Computed values

## NbMnRuGe in F-43m
r2SCAN meta-GGA results
ε2^inter(3 eV): 35
ε2^inter(5 eV): 15

## Cu2InSn2 intermetallic in #15
r2SCAN meta-GGA results
ε2^inter(0.5 eV): 124
ε2^inter(0.75 eV): 101
ε2^inter(1 eV): 72
ε2^inter(1.25 eV): 62
ε2^inter(1.5 eV): 52
ε2^inter(2 eV): 26

## calcium palladium germanide (Ca4PdGe) in #15
r2SCAN meta-GGA results
ε2^inter(3 eV): 5.7
ε2^inter(5 eV): 4.2

## Mg2Ir2Al intermetallic in #71
r2SCAN meta-GGA results
ε2^inter(0.5 eV): 37
ε2^inter(0.75 eV): 23
ε2^inter(1 eV): 20
ε2^inter(1.25 eV): 22
ε2^inter(1.5 eV): 23
ε2^inter(2 eV): 21

## L12 InSc3
r2SCAN meta-GGA results
ε2^inter(0.5 eV): 54
ε2^inter(0.75 eV): 36
ε2^inter(1 eV): 31
ε2^inter(1.25 eV): 30
ε2^inter(1.5 eV): 25
ε2^inter(2 eV): 14

## Ca2Ni2Sn intermetallic in #71
r2SCAN meta-GGA results
ε2^inter(3 eV): 11
ε2^inter(5 eV): 5.0

## CLa2Si2W2 in #12
r2SCAN meta-GGA results
ε2^inter(3 eV): 14
ε2^inter(5 eV): 9.3

## Eu2Ru2O7 in Fd-3m
r2SCAN meta-GGA results
ε2^inter(0.5 eV): 7.8
ε2^inter(0.75 eV): 8.9
ε2^inter(1 eV): 5.5
ε2^inter(1.25 eV): 4.2
ε2^inter(1.5 eV): 3.9
ε2^inter(2 eV): 4.7

## scandium platinum antimonide (Sc6PtSb2) in #189
r2SCAN meta-GGA results
ε2^inter(0.5 eV): 40
ε2^inter(0.75 eV): 27
ε2^inter(1 eV): 26
ε2^inter(1.25 eV): 27
ε2^inter(1.5 eV): 23
ε2^inter(2 eV): 12

## lanthanum yttrium zirconium oxide (La2YZrO) in #123
r²SCAN+rVV10 results
ε2^inter(3 eV): 9.6
ε2^inter(5 eV): 5.0

## In5Ga intermetallic in #65
r2SCAN meta-GGA results
ε2^inter(0.5 eV): 77
ε2^inter(0.75 eV): 37
ε2^inter(1 eV): 40
ε2^inter(1.25 eV): 49
ε2^inter(1.5 eV): 30
ε2^inter(2 eV): 17

## Zn5GaAl6 intermetallic in #12
r2SCAN meta-GGA results
ε2^inter(0.5 eV): 70
ε2^inter(0.75 eV): 41
ε2^inter(1 eV): 47
ε2^inter(1.25 eV): 28
ε2^inter(1.5 eV): 23
ε2^inter(2 eV): 37

## AgBa2O6Te in #225
r2SCAN meta-GGA results
ε2^inter(3 eV): 0.35
ε2^inter(5 eV): 2.1

## TaFe2Ni intermetallic in #123
r2SCAN meta-GGA results
ε2^inter(0.5 eV): 30
ε2^inter(0.75 eV): 30
ε2^inter(1 eV): 24
ε2^inter(1.25 eV): 24
ε2^inter(1.5 eV): 31
ε2^inter(2 eV): 28

## RhCu8Zn6 intermetallic in #148
r2SCAN meta-GGA results
ε2^inter(3 eV): 8.6
ε2^inter(5 eV): 6.4

## Y4IrAg intermetallic in #216
r2SCAN meta-GGA results
ε2^inter(3 eV): 11
ε2^inter(5 eV): 5.6

## Nb2Ni3Ge in P63/mmc
r2SCAN meta-GGA results
ε2^inter(3 eV): 16
ε2^inter(5 eV): 8.7

## BaSr2Pt intermetallic in #63
r²SCAN+rVV10 results
ε2^inter(3 eV): 4.9
ε2^inter(5 eV): 3.0

## Sc2Pd6Ga intermetallic in #166
r2SCAN meta-GGA results
ε2^inter(0.5 eV): 34
ε2^inter(0.75 eV): 28
ε2^inter(1 eV): 19
ε2^inter(1.25 eV): 23
ε2^inter(1.5 eV): 26
ε2^inter(2 eV): 27

## barium tin germanide (Ba2Sn3Ge2) in #12
r2SCAN meta-GGA results
ε2^inter(3 eV): 18
ε2^inter(5 eV): 6.5

## WNi2 intermetallic in #71
r2SCAN meta-GGA results
ε2^inter(3 eV): 27
ε2^inter(5 eV): 13

## PrAuAl intermetallic in #62
r2SCAN meta-GGA results
ε2^inter(3 eV): 9.6
ε2^inter(5 eV): 7.7

## RhPtAg intermetallic in #129
r2SCAN meta-GGA results
ε2^inter(0.5 eV): 149
ε2^inter(0.75 eV): 91
ε2^inter(1 eV): 65
ε2^inter(1.25 eV): 54
ε2^inter(1.5 eV): 40
ε2^inter(2 eV): 24

## Nb3MoRu2 in Cmmm
r2SCAN meta-GGA results
ε2^inter(0.5 eV): 75
ε2^inter(0.75 eV): 53
ε2^inter(1 eV): 41
ε2^inter(1.25 eV): 42
ε2^inter(1.5 eV): 41
ε2^inter(2 eV): 42